r²SCAN run on CuGaPt14 (space group Amm2) finished: nearest-neighbour bond length d(Pt–Ga) = 2.68 Å, nearest-neighbour bond length d(Pt–Cu) = 2.69 Å, d_NN(Pt–Pt) = 2.73 Å
r2SCAN+rVV10 run on BiBrCdSe2 (space group Pnma) finished: nearest-neighbour bond length d(Cd–Se) = 2.71 Å, nearest-neighbour bond length d(Bi–Se) = 2.73 Å, nearest-neighbour bond length d(Cd–Br) = 2.79 Å
r²SCAN run on Na3TiF8 (space group Cmcm) finished: nearest-neighbour bond length d(Ti–F) = 1.85 Å, d_NN(F–F) = 1.98 Å, nearest-neighbour bond length d(Na–F) = 2.16 Å
r2SCAN+rVV10 run on CaFrI3 (space group P6_3/mmc) finished: nearest-neighbour bond length d(Ca–I) = 3.10 Å, nearest-neighbour bond length d(Fr–I) = 4.20 Å
r²SCAN run on Ag2Au3Zn3 (space group Immm) finished: nearest-neighbour bond length d(Au–Zn) = 2.73 Å, nearest-neighbour bond length d(Ag–Zn) = 2.74 Å
r²SCAN run on Nb3V5 (space group Cmmm) finished: d_NN(V–V) = 2.49 Å, d_NN(Nb–Nb) = 2.73 Å
r²SCAN run on Ta2Cr3Cu (space group P63/mmc) finished: d_NN(Cr–Cr) = 2.32 Å, nearest-neighbour bond length d(Cr–Cu) = 2.51 Å, nearest-neighbour bond length d(Ta–Cu) = 2.81 Å
r²SCAN run on CaScSn2 (space group Amm2) finished: d_NN(Sn–Sn) = 2.94 Å, nearest-neighbour bond length d(Ca–Sn) = 3.04 Å, nearest-neighbour bond length d(Sc–Sn) = 3.11 Å
r2SCAN+rVV10 run on C10H20Cl3NbO2 (space group P-1) finished: nearest-neighbour bond length d(H–C) = 1.09 Å, d_NN(C–C) = 1.31 Å, nearest-neighbour bond length d(C–O) = 1.44 Å, nearest-neighbour bond length d(Nb–C) = 2.06 Å, nearest-neighbour bond length d(Nb–Cl) = 2.40 Å
r²SCAN run on La3Pt2Sn7 (space group Cmmm) finished: nearest-neighbour bond length d(Pt–Sn) = 2.60 Å, nearest-neighbour bond length d(La–Sn) = 3.33 Å
r²SCAN run on Mg3Ag2Au (space group P4/mmm) finished: nearest-neighbour bond length d(Mg–Au) = 2.82 Å, nearest-neighbour bond length d(Mg–Ag) = 2.86 Å
r²SCAN run on Ga4HfRh5 (space group P4/mmm) finished: nearest-neighbour bond length d(Rh–Ga) = 2.58 Å, nearest-neighbour bond length d(Hf–Rh) = 2.84 Å
r2SCAN+rVV10 run on F2O3TeTi (space group P2_1/m) finished: nearest-neighbour bond length d(Ti–O) = 1.81 Å, nearest-neighbour bond length d(Ti–F) = 1.83 Å, nearest-neighbour bond length d(Te–O) = 1.88 Å
r²SCAN run on SrRhIrGe2 (space group P4/nmm) finished: nearest-neighbour bond length d(Rh–Ge) = 2.49 Å, nearest-neighbour bond length d(Ir–Ge) = 2.51 Å, nearest-neighbour bond length d(Sr–Ir) = 3.30 Å
r2SCAN+rVV10 run on CdCeFrSe3 (space group Cmcm) finished: nearest-neighbour bond length d(Cd–Se) = 2.61 Å, nearest-neighbour bond length d(Ce–Se) = 3.00 Å, nearest-neighbour bond length d(Fr–Se) = 3.68 Å
r²SCAN run on Al4Cu7Ga (space group P-1) finished: nearest-neighbour bond length d(Cu–Al) = 2.50 Å, nearest-neighbour bond length d(Cu–Ga) = 2.59 Å
r2SCAN+rVV10 run on Cl3INp (space group P2_1/m) finished: nearest-neighbour bond length d(Np–Cl) = 2.49 Å, nearest-neighbour bond length d(Np–I) = 2.90 Å
r2SCAN+rVV10 run on C16H19FO (space group P2_1) finished: nearest-neighbour bond length d(C–H) = 1.08 Å, nearest-neighbour bond length d(C–O) = 1.21 Å, d_NN(C–C) = 1.38 Å, nearest-neighbour bond length d(C–F) = 1.42 Å
r2SCAN+rVV10 run on FeGeK2Te4 (space group I-42m) finished: nearest-neighbour bond length d(Ge–Te) = 2.63 Å, nearest-neighbour bond length d(Fe–Te) = 2.65 Å, d_NN(K–K) = 3.51 Å
r²SCAN run on Au2Pd6Sn (space group P4_2/mnm) finished: nearest-neighbour bond length d(Pd–Sn) = 2.72 Å, nearest-neighbour bond length d(Pd–Au) = 2.73 Å
r2SCAN+U run on Ag2Cl6NaNi (space group P1) finished: nearest-neighbour bond length d(Ni–Cl) = 2.40 Å, nearest-neighbour bond length d(Ag–Cl) = 2.52 Å, nearest-neighbour bond length d(Na–Cl) = 2.70 Å
r²SCAN run on Ce3InLi3S8 (space group R-3m) finished: nearest-neighbour bond length d(In–S) = 2.66 Å, nearest-neighbour bond length d(Li–S) = 2.75 Å, nearest-neighbour bond length d(Ce–S) = 2.79 Å
r²SCAN run on AgLa2Pt4Sn3 (space group P-4m2) finished: nearest-neighbour bond length d(Pt–Sn) = 2.57 Å, nearest-neighbour bond length d(Pt–Ag) = 2.70 Å, nearest-neighbour bond length d(La–Pt) = 3.43 Å
r2SCAN+rVV10 run on Hf2Na2Se6Zn (space group C2/m) finished: nearest-neighbour bond length d(Zn–Se) = 2.62 Å, nearest-neighbour bond length d(Hf–Se) = 2.66 Å, nearest-neighbour bond length d(Na–Se) = 2.94 Å
r2SCAN+rVV10 run on ZnH2Cl2 (space group P42/mmc) finished: d_NN(H–H) = 0.74 Å, nearest-neighbour bond length d(Zn–Cl) = 2.27 Å
r2SCAN+rVV10 run on BiNaTe2 (space group R-3m) finished: nearest-neighbour bond length d(Bi–Te) = 3.14 Å, nearest-neighbour bond length d(Na–Te) = 3.23 Å
r²SCAN run on CuPd6Zr (space group P4/mmm) finished: d_NN(Pd–Pd) = 2.73 Å, nearest-neighbour bond length d(Pd–Cu) = 2.75 Å, nearest-neighbour bond length d(Zr–Pd) = 2.78 Å
r2SCAN+rVV10 run on ordered Cs1.5K0.5HgCl4 (space group P-3m1) finished: nearest-neighbour bond length d(Hg–Cl) = 2.39 Å, nearest-neighbour bond length d(K–Cl) = 2.92 Å, nearest-neighbour bond length d(Cs–Cl) = 3.28 Å
r²SCAN run on Hf2N2Se (space group P-3m1) finished: nearest-neighbour bond length d(Hf–N) = 2.13 Å, nearest-neighbour bond length d(Hf–Se) = 2.90 Å
r2SCAN+rVV10 run on C26H10F2N4S2 (space group P-1) finished: nearest-neighbour bond length d(C–H) = 1.08 Å, nearest-neighbour bond length d(C–N) = 1.16 Å, nearest-neighbour bond length d(C–F) = 1.33 Å, d_NN(C–C) = 1.35 Å, nearest-neighbour bond length d(C–S) = 1.73 Å
r²SCAN run on Ca2PdSi3 (space group Fmmm) finished: d_NN(Si–Si) = 2.35 Å, nearest-neighbour bond length d(Pd–Si) = 2.37 Å, nearest-neighbour bond length d(Ca–Pd) = 3.18 Å
r²SCAN run on Mn5ZnGa4 (space group P4/mmm) finished: nearest-neighbour bond length d(Mn–Ga) = 2.67 Å, nearest-neighbour bond length d(Mn–Zn) = 2.68 Å